First-principles data

crystal & space group & system & method & remark & CBM effective mass [m0] \\
\hline
rhombohedral ordered Ca0.25Ba0.75O2 & R-3, rhombohedral & - & DFT-LDA & - & 0.70 \\
rhombohedral LiSbS2 & R-3m, rhombohedral & - & DFT (PBEsol) & - & 0.27 \\
monoclinic ordered InP0.75As0.25 & Cm, monoclinic & - & PBEsol+D3 & doubtful: the gap is so narrow that the bands may be inverted & 0.03 \\
Mg2ZnO3 & P-3m1 & +2% uniaxial strain along [0001] & mBJ & - & 0.40 \\
rhombohedral Al3ScZn2O8 & R-3m, rhombohedral & - & mBJ & - & 0.47 \\
monoclinic ordered Mg0.375Cd0.125Zn0.5O & Pm, monoclinic & uniaxial [001] strain of +1% & PBE+D4 & - & 0.20 \\
cubic TiSnPb2O6 & Fm-3m, cubic & - & DFT (PBE) & - & 0.30 \\
cubic LaAlO3 & Pm-3m & - & PBE+D4 & - & 0.56 \\
BaMgS2 & R-3m & - & DFT (PBEsol) & - & 0.42 \\
hexagonal Hf2N2S & P63/mmc, hexagonal & - & DFT (PBE) & - & 0.44 \\
orthorhombic LuKSeTe & Pmm2, orthorhombic & - & PW91 & - & 0.41 \\
trigonal ordered ZnS0.75Se0.25 & P3m1, trigonal & +2% uniaxial deformation along [0001], cell otherwise fixed & DFT-LDA & - & 0.14 \\